crystal; symmetry; system; lab value; functional; remark; result
ReTaSi; P-62m; r²SCAN geometry; -; HSE06 + Boltzmann transport with a constant relaxation time; "the same calculation in r2SCAN missed its lab check on Hall coefficients for a constant mean free path; the mean Hall coefficient's sign depends on the scattering that is assumed; may not be converged"; "ordinary low-field Hall coefficient RH for B ∥ a at 295 K (negative for electrons) -2.74 ×10⁻¹⁰ m³/C; low-field ordinary Hall coefficient RH at 295 K for B ∥ c -1.94 ×10⁻¹⁰ m³/C; ordinary Hall effect (OHE) coefficient averaged over orientations at 295 K (weak field, negative for electrons) -2.47 ×10⁻¹⁰ m³/C"
the reaction MoO2(NH3)Cl2* → MoO2Cl2* + NH3* on Mo/N-terminated β-Mo2N(001); -; -; -; rev-vdW-DF2; -; "Mo-N bond length in the transition state (breaking bond) 3.62 Å; transition-state imaginary-mode wavenumber with immobile slab atoms, sign dropped 60 cm⁻¹; net atomic Bader charges summed over the adsorbate in the transition state -1.56 e; ΔZPE‡ (forward) -0.07 eV"
removal of one neutral chlorine atom from gaseous SO2Cl2⁻ to leave SO2Cl⁻; -; -; -; ωB97M-V//ωB97X-D3(BJ); not checked against measurements; reaction energy for dissociation at 0 K 1.12 eV
triclinic tungsten trioxide; P-1; -; formation enthalpy -843 kJ/mol, or -2.18 eV/atom (triclinic); r²SCAN+rVV10//rev-vdW-DF2; "not checked against measurements; has imaginary modes"; ΔEf -2.33 eV atom⁻¹
bare (111) face of copper; -; "reaction [C4H6O2]H* + RuO4 → [C4H6O2]ORuO2(OH)* at a full inhibitor layer of butanoic acid (bound by nPrCOOH → C4H7O2* + ½ H2; 6.1 per nm²), 1.48 nm² supercell"; -; r²SCAN+rVV10; an unconfirmed saddle; "r‡(H–O) for the reacting atoms 1.09 Å; r‡(C–O) for the reacting atoms 2.27 Å; r‡(C–H) for the reacting atoms 1.53 Å"
Al2Ru3B2; Cmmm; r2SCAN cell and atomic positions, with b > a > c; -; r2SCAN; -; "product of bulk resistivity and electron mean free path for current along a, with constant mean free path 13.3 ×10⁻¹⁶ Ω m²; product of bulk resistivity and electron mean free path for current along b, with constant mean free path 21.7 ×10⁻¹⁶ Ω m²; resistivity–mean free path product for transport along c, constant-λ approximation 11.8 ×10⁻¹⁶ Ω m²; ρ0λ from the directionally averaged conductivity in the constant-mean-free-path approximation 14.6 ×10⁻¹⁶ Ω m²"
aluminum nitride (AlN); P63mc; ordered substitutional alloy with B occupying 1/6 of the Al sites, wurtzite-type, uncharged Al5BN6 cell in space group P31m, [0001] tensile loading with all other stresses relaxed to zero; -; RPBE; -; "σ_true (tension, ε = 8.8%) 25.1 GPa; σ_true (tension, ε = 9.1%) 24.7 GPa; σ_true (tension, ε = 9.4%) 19.2 GPa; σ_true (tension, ε = 10%) 15.4 GPa"
product complex of the gas-phase reaction Al(CH3CH(CH3)O)(CH3)2 + SiH(NH2)3 → AlH(CH3CH(CH3)O)(CH3) + Si(CH3)(NH2)3; -; "singlet; second reactant: a molecular model of a hydride on nitride; surface modeled: silicon nitride"; -; PW6B95-D3(BJ)//ωB97X-D3(BJ); not checked against measurements; H − H(separated reactants) at 298 K -121.4 kJ/mol
aluminum arsenide (AlAs); -; Sb_{Al}, neutral charge state; -; r2SCAN; -; "separation between the antimony atom and each of its 4 nearest arsenic atoms 2.76 Å; Sb–As bond-stretching force constant (4 nearest As neighbours) 4.2 eV/Å²"
Hf-substituted perovskite CaTiO3 (6 Hf on Ti sites per 8 formula units); -; one quasirandom arrangement, vanishing stress tensor, sp. gr. P1, pseudocubic directions labeled so that a ≤ b ≤ c; -; LDA; the same calculation in PBEsol on the r2SCAN+rVV10 structure missed its lab check; "electronic contribution to the permittivity along a 4.77; b-axis optical permittivity 4.83; ε^∞_cc 4.74"
dried amorphous SiO2, with strained, exposed Si and 1.4 free OH per nm²; -; O atom (bonded to C and Si) of intact adsorbed Si(nPr)(OMe)3, coverage 0.69 per nm²; -; r²SCAN on r²SCAN+rVV10 geometries; "one small patch, and a learned potential made the glass; the surface is metastable, as it has a lower form"; "ground-state Bader charge of O -1.39 e; Bader charge of O with the core hole (hole charge included) -0.78 e; Bader electrons gained by the adsorbate upon core-hole creation (overestimates the charge transfer) 0.10"
amorphous phase of Si4O5N2; -; one HCl molecule; -; transition-state theory on rev-vdW-DF2 on r²SCAN+rVV10 geometries; "not checked against measurements; a learned potential made the glass; for the intact gas, which may also react with the glass; uncertain by an order of magnitude or more; a real film may be far more permeable; in some cells a lower path may be missing, or the top is approximate, as no saddle converged"; "median log10 gas permeability over 5 cells (mol·m⁻¹·s⁻¹·Pa⁻¹, dilute limit, 25 °C) -62.3; median log10 gas permeability over 5 cells (mol·m⁻¹·s⁻¹·Pa⁻¹, dilute limit, 200 °C) -45.1; median log10 gas permeability over 5 cells (mol·m⁻¹·s⁻¹·Pa⁻¹, dilute limit, 400 °C) -36.4; median log10 gas permeability over 5 cells (mol·m⁻¹·s⁻¹·Pa⁻¹, dilute limit, 900 °C) -27.5"
InGaZnO4 quenched into the amorphous state at 270 K ps⁻¹; -; "Zn atom (bonded to 4 O; 3.28 Å from the defect) at an O vacancy (charge 0; the missing O was bonded to 2 In and 2 Zn; nearest metals In at 1.4 Å, Zn at 2.0 Å, Zn at 2.0 Å, Zn at 3.3 Å and Ga at 3.3 Å)"; -; r2SCAN; "such values missed their lab check; a learned potential made the glass; the structure isn't a minimum in HSE06; includes a lasting rearrangement of the glass"; "nuclear quadrupole coupling constant C_Q of ⁶⁷Zn -14.8 MHz; quadrupolar asymmetry parameter ηQ 0.50"
porous organosilicate glass (SiCOH) with two methyl groups to three Si (modelled as Si27C18O45H54); -; reaction Si-O + HCl → Si-Cl + H-O of one molecule with one Si-O bond, lowest found in a search over such bonds; -; PBE0-D3(BJ) on r²SCAN+rVV10 geometries; "the same calculation in r2SCAN+rVV10 missed its lab check on reaction energies; the glass is a bond-switching model"; ΔEr with respect to the isolated gas molecule and the empty glass host (exothermic if < 0) -0.25 eV
the aqueous cleavage of the Si-N bond of Si(NHSiH3)3-NH2 (a cluster model of silicon nitride) by H3PO4 with H3O⁺; -; 3 further explicit waters, etchant at 1 mol/L, its parts already together, associative path; -; ωB97M-V/C-PCM//B3LYP-D4; this method missed its lab check; "ΔGRC relative to isolated reactants (T = 25 °C) -3.1 kJ/mol; G(first intermediate, adduct) − G(separated reactants) at 25 °C -14.0 kJ/mol; Gibbs free energy change from the isolated reactants to the second transition state (hydrogen transfer) at 25 °C -13.8 kJ/mol; ΔG of the second intermediate vs. separated reactants (adduct, 25 °C) -48.0 kJ/mol; G(TS3, Si-N breaking) − ΣG(isolated reactants) at 25 °C -37.7 kJ/mol; Gibbs free energy change from the separated reactants to the product complex at 25 °C -97.5 kJ/mol"
a-InGaZnO (In:Ga:Zn = 3:1:2); -; In atom (bonded to 6 O at 2.14 to 2.39 Å), defect-free quenched configuration #6; -; r²SCAN with semicore states; "such values missed their lab check, which had only other elements; a learned potential made the glass"; ¹¹⁵In quadrupolar coupling constant C_Q 190 MHz